DFT results

[r2SCAN+U] NiTiF6 [R-3]: cell volume per atom = 12.6 A^3/atom
[DFT (r2SCAN)] Hf3SiO8 [P-43m, #215]: cell volume per atom = 10.4 A^3/atom
[r2SCAN+rVV10] In2AlN3 [Cmc21, #36]: cell volume per atom = 13.6 A^3/atom
[r2SCAN+rVV10] Lu6FeBi2 [P-62m]: cell volume per atom = 25.6 A^3/atom
[r2SCAN+rVV10] Ag2InGaTe4 [I-4, #82]: cell volume per atom = 31.8 A^3/atom
[DFT (r2SCAN)] LiHf3N4 [I4/mmm, #139]: cell volume per atom = 11.1 A^3/atom
[DFT (r2SCAN)] ScHfSn [P4/nmm, #129]: cell volume per atom = 23.3 A^3/atom
[r2SCAN+rVV10] CuHg2GaSe4 [I-42m, #121]: cell volume per atom = 25.0 A^3/atom